La3FeO6 (space group Cmc21) by TASK → computed band gap 3.11 eV
monoclinic Pb2Se3 (space group C2/c) by HSE06 → computed band gap 0.88 eV
LiTiPb2O6 (space group R3), -3% uniaxial strain along [1-100] by BLYP → computed band gap 0.00 eV
rhombohedral Ba2BiSbO6 by r²SCAN → computed band gap 2.30 eV
rhombohedral MgHg4S2Se3 (space group R3m) by HSE06 → computed band gap 0.35 eV
monoclinic Ga6As3P2Sb (space group Cm), [001] axis strained uniaxially by +1% by HSE06 → computed band gap 0.76 eV
cubic Hf4Ir3RhPt4Zn4 (space group P-43m) by SCAN+rVV10 → computed band gap 0.00 eV
tetragonal BeZnTe2 (space group P-4m2), (001)-plane biaxial strain: +1.5% by HSE06@PBE → computed band gap 2.54 eV
trigonal Au2Pt7 (space group P-31m) by HSE06 → computed band gap 0.00 eV
orthorhombic IrCuAl2 (space group Cmme) by LDA → computed band gap 0.00 eV
C4H4I2HgN2 (space group C2/c), on the lattice of C4H4Br2HgN2 by DD-PBE0 → computed band gap 2.34 eV
tetragonal BaZnSb2 (space group I4/mmm), same cell size and shape as BaZnBi2 by HSE06 → computed band gap 0.00 eV
hexagonal MgZr4InC2 (space group P-6m2) by HSE06 → computed band gap 0.00 eV
trigonal GaAl2Sb3 (space group P3m1) by MGGAC → computed band gap 1.61 eV
orthorhombic Hf3InP (space group Cmcm), [010] axis strained by +2.4%, remaining dimensions unchanged by HISS → computed band gap 0.00 eV
triclinic C30H15IN9 (space group P1), under 1 GPa pressure by vdW-DF2 (remark: doubtful: the cell isn't fully relaxed) → computed band gap 0.00 eV
monoclinic Pd2NiSi4 (space group C2/m), [100] axis strained by +1.6%, remaining dimensions unchanged by HSE06 → computed band gap 0.00 eV
NaCuIn2Se2Te2 (space group C2) by PBEsol → computed band gap 0.24 eV
triclinic C5H8BrIN2OTe (space group P-1) by rVV10 → computed band gap 1.69 eV
hexagonal Ta4SnC2As (space group P-6m2) by HSE06 → computed band gap 0.00 eV
orthorhombic Hg3AlSn4 (space group Cmmm) by PBEsol → computed band gap 0.00 eV
tetragonal Zr5Al3 (space group I4/mcm), [001] axis strained by -2.25%, remaining dimensions unchanged by PBEsol → computed band gap 0.00 eV
hexagonal Mo3GaC2 (space group P6_3/mmc) by PBEsol → computed band gap 0.00 eV
cubic Sr6N2BiAs (space group Fm-3m) by HSE06 → computed band gap 1.09 eV